Simulation summary

formula & symmetry & case & theory & remark & result \\
\hline
Ba6CaMg & I4/mmm & - & MACE-MPA-0 (machine-learned potential) & - & cell volume per atom 54 A^3/atom \\
Ni9Nb4Ti2 & Cm & - & BEEF-vdW & doubtful: it includes the strain energy of another functional's geometry & formation enthalpy -0.2 eV/atom \\
PtRh2Fe & I-4m2 & - & vdW-DF-C09 & - & N(E) within ~0.2 eV of EF 1.191 states/eV per atom; average Fermi velocity 2.700 10⁵ m/s; degree of spin polarisation around EF 0.93 %; maximum spin magnetic moment on a single atom 3.059 μB \\
Hf3Zr3C2N4 & P3m1 & Ge substituting for C (next to 6 Zr), 1 in 6 & rMS-RPBEl & - & N(E) within ~0.4 eV of EF 0.277 states/eV per atom \\
AcCsS2(11-20) & R-3m & film thickness 11.1 Å & SevenNet-l3i5 (machine-learned potential) & - & surface energy γ 0.5 J m⁻² \\
Co3Rh & P63/mmc & neutral carbon interstitial defect, 24-atom supercell & HSE06 & doubtful: the cells may be in different spin or electronic states, so their differences needn't come from the stated change & N(E) within ~0.4 eV of EF 0.349 states/eV per atom; degree of spin polarisation around EF -37.81 %; cell spin magnetic moment 41.04 μB; maximum spin magnetic moment on a single atom 2.185 μB \\
Cu5Co3Ru2 & P-6m2 & - & PET-OMat-S (machine-learned potential) & - & GH 77.22 GPa; Hill-averaged Young's modulus 200.3 GPa; single-crystal elastic constant C11 286.7 GPa; single-crystal elastic constant C12 119.2 GPa; single-crystal elastic constant C13 95.25 GPa; single-crystal elastic constant C33 288.3 GPa \\
Th3P4-type Hf3N4 & - & antimony substitutional on hafnium, site fraction 1/12 & SevenNet-l3i5 (machine-learned potential) & - & ΔE_sub 6.3 eV \\
Ti3Ge(110) & Cmcm & film thickness 10.0 Å & LDA & - & N(E) within ~0.2 eV of EF 0.967 states/eV per atom \\
Cu5Mg & P6/mmm & zinc substitutional on magnesium, site fraction 1/6 & PBEsol & - & ΔE_sub 0.9 eV \\
CaRu4Sn6 & I-42m & (001) surface, 4.9 Å film & PET-OMAD-S (machine-learned potential) & - & surface energy γ 1.4 J m⁻² \\
VTiO3 & P1 & platinum substitutional on titanium (site 3 of 4), site fraction 1/8 & PBEsol & not the ground state; doubtful & N(E) within ~0.4 eV of EF 0.516 states/eV per atom; degree of spin polarisation around EF 25.74 %; maximum spin magnetic moment on a single atom 1.426 μB \\